{"formula": "Al3InAs4 region 1.1 µm thick with a doping level of 1 × 10¹⁵ cm⁻³", "xc": "VASP (PBE)", "breakdown voltage [V]": 45.4, "log10 of the tunnelling current at breakdown [A/cm²]": -11.9, "field at which holes ionise 10⁴ times per cm [MV/cm]": 0.480}
{"formula": "20 µm thick 3C-C layer with a doping concentration of 2 × 10¹⁵ cm⁻³", "xc": "VASP (PBE)", "breakdown voltage [V]": 3530, "peak field at breakdown [MV/cm]": 2.39, "holes' ionisation threshold [eV]": 6.28}
{"formula": "0.96 µm of Al2AsSb, doped to 1e15 cm⁻³", "xc": "diode avalanche simulation with ionisation coefficients from HSE06-matched PBE bands and PBE phonons", "breakdown voltage [V]": 39.1}
{"formula": "1.15 µm of Ga4As3P, doped to 1e15 cm⁻³", "xc": "VASP (PBE)", "breakdown voltage [V]": 34.0, "log10 of the tunnelling current at breakdown [A/cm²]": -2.69, "electrons' drift velocity at breakdown [10⁷ cm/s]": 0.587, "field at which holes ionise 10⁴ times per cm [MV/cm]": 0.282}
{"formula": "0.5 µm of Al3GaAs3P, doped to 1e15 cm⁻³", "xc": "VASP (mBJ)", "breakdown voltage [V]": 29.4, "electrons' ionisation threshold [eV]": 3.35, "electrons' drift velocity at breakdown [10⁷ cm/s]": 0.575}
{"formula": "AlGaAs2 region 0.5 µm thick with a doping level of 1 × 10¹⁵ cm⁻³", "xc": "VASP (mBJ)", "breakdown voltage [V]": 22.9, "electrons' drift velocity at breakdown [10⁷ cm/s]": 0.522, "field at which holes ionise 10⁴ times per cm [MV/cm]": 0.456}
{"formula": "4H-SiC (thickness 4 µm, doping 2e15 cm⁻³)", "xc": "VASP (PBE)", "breakdown voltage [V]": 669, "electrons' drift velocity at breakdown [10⁷ cm/s]": 0.881, "holes' ionisation threshold [eV]": 3.27}
{"formula": "GaAs region 0.7 µm thick with a doping level of 1 × 10¹⁵ cm⁻³", "xc": "VASP (PBE)", "breakdown voltage [V]": 18.0, "log10 of the tunnelling current at breakdown [A/cm²]": 3.04, "electrons' drift velocity at breakdown [10⁷ cm/s]": 0.551, "field at which holes ionise 10⁴ times per cm [MV/cm]": 0.215}